At the hybrid DFT (HSE06) level, W(Sb) in rhombohedral Y8Sb3Te4S (space group R-3m) (site fraction 1/6) shows a substitution energy of 6.02 eV.
At the DFT (PBEsol) level, triclinic ordered NiNb2S4Te0.5Se1.5 (space group P1) (remark: doubtful: it includes the strain energy of another functional's geometry) shows an energy of mixing from NiNb2S4Se2 and NiNb2S4Te2 in the C2/m structure of 0.193 meV/atom.
At the PBEsol+SOC level, the (100) facet of tetragonal Pu2Pd2In (space group P4/mbm) (3.7 Å thick) (remark: not the ground state) shows a work function of 3.08 eV.
At the DFT (r2SCAN) level, Hg substituting for Zn (site 1 of 2) in CdZn4O5 (space group I-4m2) (1 in 20) shows a lattice constant a of 3.292 Å, a lattice constant c of 23.58 Å, a mean distance from the doped site to its 4 nearest neighbours of 2.242 Å and a change in volume per atom of 1.587 %.